Formula	Space group	experimental value	Method	Result
Ba3Nb4O12	Im-3m, #229	-	r2SCAN+rVV10	theoretical density 6.13 g cm⁻³; signed distance to the hull of all other phases (positive above) 13 meV/atom; cohesive energy Ec 6.75 eV per atom; D(EF) 0.19 per eV per atom
Si19Te8	R3c, #161	-	r²SCAN	theoretical density 4.40 g cm⁻³; signed distance to the hull of all other phases (positive above) 109 meV/atom; cohesive energy Ec 3.91 eV per atom
BiCuO2	P21/m, #11	-	vdW-DF3-opt2	theoretical density 7.76 g cm⁻³; signed distance to the hull of all other phases (positive above) 16 meV/atom
Bi7Cu16MnO32	C2, #5	-	r2SCAN+U	theoretical density 7.90 g cm⁻³; signed distance to the hull of all other phases (positive above) 54 meV/atom
Cu8ScGa7O16	C2/m, #12	-	r²SCAN	theoretical density 6.06 g cm⁻³; signed distance to the hull of all other phases (positive above) 15 meV/atom; cohesive energy Ec 4.77 eV per atom
AgBiO2	P21/m, #11	-	r²SCAN	theoretical density 8.09 g cm⁻³; signed distance to the hull of all other phases (positive above) 13 meV/atom; cohesive energy Ec 3.56 eV per atom
orthorhombic Lu2Mo3O12	-	-	r²SCAN	theoretical density 4.06 g cm⁻³; signed distance to the hull of all other phases (positive above) -17 meV/atom; cohesive energy Ec 6.21 eV per atom
Al2BiP	I-42d, #122	-	r²SCAN	theoretical density 4.77 g cm⁻³; signed distance to the hull of all other phases (positive above) 59 meV/atom; cohesive energy Ec 3.53 eV per atom
Mn2B3	Cmcm, #63	-	r2SCAN+rVV10	theoretical density 5.96 g cm⁻³; signed distance to the hull of all other phases (positive above) 39 meV/atom; cohesive energy Ec 5.54 eV per atom; D(EF) 0.32 per eV per atom
Ti4CO	Imma, #74	-	r²SCAN	theoretical density 4.83 g cm⁻³; signed distance to the hull of all other phases (positive above) 79 meV/atom; cohesive energy Ec 6.17 eV per atom; D(EF) 0.59 per eV per atom
Fe2VSe3	Pmmn, #59	-	r2SCAN+rVV10	theoretical density 5.45 g cm⁻³; signed distance to the hull of all other phases (positive above) 101 meV/atom; cohesive energy Ec 4.34 eV per atom; D(EF) 0.30 per eV per atom
Ca12Fe3Al4Zr8SbSi4O48	C2, #5	-	r2SCAN+U	theoretical density 4.14 g cm⁻³; signed distance to the hull of all other phases (positive above) 25 meV/atom
AlS	R3m, #160	-	r2SCAN+D4	theoretical density 2.24 g cm⁻³; signed distance to the hull of all other phases (positive above) 40 meV/atom
CoSn	P63/mmc	-	r²SCAN	theoretical density 8.53 g cm⁻³; cohesive energy Ec 3.91 eV per atom; D(EF) 0.507 per eV per atom
MoZn7	Fm-3m	-	GGA-PBEsol	theoretical density 8.16 g cm⁻³; signed distance to the hull of all other phases (positive above) 13 meV/atom; D(EF) 0.31 per eV per atom
MnIr2Al4	R-3m, #166	-	r²SCAN	theoretical density 8.71 g cm⁻³; signed distance to the hull of all other phases (positive above) -63 meV/atom; cohesive energy Ec 5.40 eV per atom; D(EF) 0.26 per eV per atom
Rh2Si	Pnma, #62	density 9.9 g/cm³ (α-Co2Si type)	r²SCAN	theoretical density 9.85 g cm⁻³; signed distance to the hull of all other phases (positive above) -34 meV/atom; cohesive energy Ec 5.91 eV per atom; D(EF) 0.75 per eV per atom
Sr2HfS4	Pbam, #55	-	r2SCAN+rVV10	theoretical density 4.64 g cm⁻³; signed distance to the hull of all other phases (positive above) 30 meV/atom; cohesive energy Ec 5.47 eV per atom
SiS2	P21/c	SiS2 (Ibam): density 2020 kg/m³ (298 K)	rev-vdW-DF2	theoretical density 2.24 g cm⁻³; signed distance to the hull of all other phases (positive above) -412 meV/atom
Ti3Ni2Zn3	P4/mmm, #123	-	r²SCAN	theoretical density 6.73 g cm⁻³; signed distance to the hull of all other phases (positive above) 102 meV/atom; cohesive energy Ec 3.73 eV per atom; D(EF) 0.62 per eV per atom
Ba5Ir2	C2/c, #15	-	r²SCAN	theoretical density 6.67 g cm⁻³; signed distance to the hull of all other phases (positive above) 70 meV/atom; cohesive energy Ec 3.66 eV per atom; D(EF) 0.61 per eV per atom
NbNiTe5	Cmcm	-	r2SCAN+rVV10	theoretical density 7.04 g cm⁻³; signed distance to the hull of all other phases (positive above) -17 meV/atom; cohesive energy Ec 3.83 eV per atom; D(EF) 0.27 per eV per atom
Mn5VO8	C2/m, #12	-	r2SCAN+U	theoretical density 4.65 g cm⁻³; signed distance to the hull of all other phases (positive above) -4 meV/atom
Fe6Sn2Si	P-62m, #189	-	r²SCAN	theoretical density 7.91 g cm⁻³; signed distance to the hull of all other phases (positive above) 239 meV/atom; cohesive energy Ec 4.22 eV per atom; D(EF) 0.53 per eV per atom